When an O atom (bonded to 2 In and 1 Ga; 3.83 Å from the defect) at interstitial H (charge -1; as a hydroxyl; nearest metals Ga at 2.3 Å, Ga at 2.3 Å, Zn at 2.8 Å, Zn at 3.0 Å and In at 3.0 Å) in amorphous In-Ga-Zn-O (In:Ga:Zn = 1:2:1) is calculated with LAK on r2SCAN geometries (remark: such values missed their lab check; a learned potential made the glass; metals trap two of the electrons, and in HSE06 such forms are almost never as stable as charge +1; includes a lasting rearrangement of the glass), the ¹⁷O quadrupole coupling C_Q (eQV_zz/h) is 3.61 MHz.
When the reaction Pt(CH3)3Cp(g) → Pt(s) + 4 C2H2(g) + 3 H2(g) is calculated with rev-vdW-DF2 (remark: this method missed its lab check, putting depositions too far uphill), the ΔE_elec of reaction is 8.67 eV, the free energy change of the reaction at 200 °C, 1 bar of each gas is 3.79 eV, the free energy change of the reaction at 300 °C, 1 bar of each gas is 2.95 eV and the free energy change of the reaction at 400 °C, 1 bar of each gas is 2.11 eV.
When an As• site back-bonded to two Ga and one As, near the interface of Al2O3 grown on As-terminated GaAs(001) (1.2 Å into the GaAs from interface 1, the upper As-terminated (001) face of GaAs against Al2O3, total charge 0, reaction: As• + HF → As-F + H) is calculated with HISS (remark: one path at one site in one model; the dangling bond's spin starts on another atom; the released atom ends up bonded, not free; an end point may not be fully relaxed; the path dips below its end; not checked against measurements), the EFS relative to neutral DB + HF(g) is 0.77 eV.
When CH3CHC* → CH2CHC* + H*, Al/Cu-terminated η2-CuAl(001), axes b < c < a is calculated with RPBE//rev-vdW-DF2 (remark: the barrier may be too low, as DFT didn't follow the whole path), the reaction barrier measured from the adsorbed reactant is 1.38 eV.
We ran rev-vdW-DF2 on NiCp(NO) adsorbed on Ni-terminated δ-Ni2Si(100) (axes b < a < c) precovered with 4.8 I per nm² (supercell area of 1.05 nm²) (remark: this method missed its lab check on clean surfaces) and found that its adsorption energy E_ads (negative = bound) is -1.42 eV.
We ran HSE06 ΔSCF on an O atom (bonded to 1 Si at 1.60 Å and 1 Ga at 1.82 Å with an angle of 126°; 2.5 Å from the defect's centre; 0.9 Å into the amorphous SiO2 from the interface at the Ga face (0001) of GaN) at a Ga dangling bond (backed by three N) with added OH (charge 0; 0.4 Å into the amorphous SiO2 from the interface at the Ga face (0001) of GaN) in a stack of GaN/SiO2 heterostructure formed on the polar surfaces of GaN (remark: atoms' shifts narrowly missed their lab check; one small model of the interface) and found that its O 1s binding energy shift with respect to the same atom without the defect is -0.55 eV.
When the removal of one surface atom as SiCl3(g) on 4H-SiC(000-1) with one H on each top C atom, after adsorbing 4.1 HCl per nm² (0.98 nm² supercell) is calculated with RPBE//r2SCAN+rVV10 (remark: not checked against measurements; a rebuilt layer, which a real surface needn't reach; an upper bound; on the hexagonally stacked one of this polytype's two terraces), the ΔE_rem (minimum over sites found, any ligands supplied by the surface) is 2.29 eV.
When a Si DB backed by three O atoms near the Si(001)/SiO2 interface (3.1 Å into the amorphous SiO2 from interface 1, total charge 0, reaction: Si-Cl + H2O → Si-OH + HCl) is calculated with r2SCAN (remark: one path at one site in one model; the top is that of the reactants' approach, before the bond breaks; the reactants have a lower arrangement; the products have a lower arrangement; only H's modes are counted, with one too many at the saddle; not checked against measurements), the ZPE correction to the forward barrier (H) is 0.006 eV, the forward-barrier shift from zero-point motion with deuterium is 0.004 eV, the zero-point shift of the backward barrier, protium is 0.115 eV, the ΔZPE‡_rev (D) is 0.081 eV, the ΔE_ZPE (reaction, H) is -0.109 eV and the ΔZPE of reaction for D is -0.077 eV.
When H_i defect in amorphous In-W oxide, cation ratio In:W = 14:1 (sample size 18 (sites that can act as electron traps), Fermi level at EC) is calculated with HISS (remark: a learned potential made the glass; not checked against measurements; single trapped electrons weren't searched, and may be lower in hybrids), the percentage of sites whose stable charge state is +1 is 100 %.
We ran HSE06-D3(BJ)//r2SCAN+rVV10 with a ωB97M-V cluster correction on the reaction O-WCl5* + NH3 → O-WCl4(NH2)* + HCl (co-reactant's ligand exchange; following O-H* + WCl6 → O-WCl5* + HCl; the grafted W is bonded to one O of the surface) on (101) face of α-cristobalite (SiO2) bearing 4.9 single silanols (≡Si–OH) per square nanometre (cell area 1.63 nm²) (remark: r2SCAN+rVV10 missed its lab check on barriers) and found that its activation energy, greatest rise from a minimum to a saddle point is 1.22 eV, its TS energy relative to isolated reactants is 0.61 eV and its reverse Ea, largest rise from a local minimum to a saddle along the reverse path is 1.11 eV.
We ran r2SCAN+rVV10 on polar orthorhombic (Pca21) HfO2 with Y on 6.25% of the cation sites and compensating vacancies on 1.56% of the O sites ((111) film at +1% biaxial strain, one quasi-random Hf30Y2O63 cell, uniform polarization reversal through the tetragonal structure) (remark: the tetragonal structure is distorted) and found that its saddle-point volume per cation site is 33.69 Å³ and its calculated energy band gap (at the transition state) is 4.35 eV.
When SiH3CH3 adsorbed on Si-terminated TaSi2(10-12) precovered with 6.5 I per nm² (1.53 nm² cell) is calculated with optB88-vdW//rev-vdW-DF2 (remark: a rough estimate, and no saddle; the path's top lies elsewhere), the penetration barrier through the adlayer, relative to the gas-phase molecule is 1.42 eV.